Calculations on the Sr_Hf-N_O associate in monoclinic HfO2 in P21/c, #14 (charge +2, spin 1/2, on the O site with 3 Hf at a mean 2.08 Å, about C1 symmetry, nucleus: Hf with 7 O at 2.03 to 2.36 Å, 3.24 Å from the atom with the most spin) with PBEsol on HSE06 geometries (remark: the isotropic part lacks core polarization) yield an A_iso(¹⁷⁷Hf) of 21.1 MHz and an axial part (A∥ − A_iso)/2 of the ¹⁷⁷Hf hyperfine tensor of 2.19 MHz.